First-principles data

WMo3Ge5Si3 (space group P4mm), neutral W vacancy, 48-atom cell, from the pure elements
functional: r²SCAN+SOC
remark: doubtful: it includes the strain energy of another functional's geometry
formation energy E_f: 2.84 eV

Ag5In (space group R3m), Mg substituting for In, 1 in 4
functional: r²SCAN+rVV10
remark: doubtful
ΔE_sub: -0.59 eV

BrClCs₂F₄Pt (space group No. 107)
functional: r2SCAN
CBM effective mass: 0.61 m0

CdS₈Zn₇ (space group No. 6), substitutional Hg on the Zn site (HgZn) (site 4 of 7), site fraction 1/14
functional: HSE06
remark: doubtful: it includes the strain energy of another functional's geometry
ΔE_sub: 1.57 eV